DFT results

Formula & Space group & System & Method & Remark & Result \\
\hline
YGe3 & Cmcm & at 6 GPa & DFT (r2SCAN) & - & maximum distance from Y to its first-shell neighbors 3.177 angstrom; ΔV/V_0 -6.288 % \\
CaZrSeO6 & P312 & +1.6% biaxial strain in the (11-20) plane, other dimensions held & DFT (r2SCAN) & doubtful & orientationally averaged effective hole mass (harmonic average) 5.396 m_e \\
Ta2NbIr3Ga3 & Ama2 & - & DFT (r2SCAN) & - & volume 15.5 Å^3/atom \\
Au4Li4Ge & I4/mmm & - & DFT (PBEsol) & - & DOS within ~0.2 eV of E_F 0.308 states/eV per atom \\
Sn2ZrSeTe5 & P3m1 & - & vdW-DF3-opt2 & - & DOS within ~0.2 eV of E_F 0.337 states/eV per atom \\
Pb4Si3 & R3m & - & DFT (PBEsol) & - & E_f 0.43 eV atom⁻¹ \\
Ti3VB4 & Cm & +1.5% uniaxial strain along [100] & DFT (r2SCAN) & - & lattice parameter a 6.528 angstrom; b 6.028 angstrom; lattice constant c 4.482 angstrom; volumetric mass density 4.807 g/cm^3; mean nearest-neighbor separation 2.063 angstrom; distance from vanadium to the closest atom in its first coordination shell 2.319 angstrom \\
C6H2B2Cl2O4 & P-1 & at 4 GPa & r²SCAN+D4 & doubtful & orientationally averaged effective hole mass (harmonic average) 1.274 m_e \\
Mg2PtO4 & Cmmm & - & DFT (r2SCAN) & doubtful & m_e* 0.74 m_e \\
CaZnO2 & Pmmn & - & MS0 & - & m_e* 0.33 m_e \\
SbAuF6 & Fm-3m & - & SevenNet-l3i5 (machine-learned potential) & - & G_H 0.84 GPa; E_VRH 2.49 GPa; C11 23.20 GPa; C12 22.88 GPa; C44 2.10 GPa; polycrystalline Poisson's ratio ν (Hill average) 0.482 \\
SNF3 & Pnma & - & B1WC & - & theoretical E_g 5.94 eV \\
Zr2PtNiSi2 & R3m & - & hybrid DFT (HSE06) & - & theoretical E_g 1.26 eV \\
Ru3Co2Si5 & R-3m & - & DFT (r2SCAN) & - & lattice parameter a 4.051 angstrom; lattice constant c 24.96 angstrom; volumetric mass density 7.882 g/cm^3; mean nearest-neighbor separation 2.467 angstrom \\
AlB4N5 & I-4m2 & - & DFT (PBEsol) & - & softest optical mode frequency at q = 0 (negative if unstable) 244.0 cm-1 \\
C6H10Cl4N4Pt & P-1 & - & HSE06+D3 & - & maximum distance from Pt to its first-shell neighbors 2.302 angstrom \\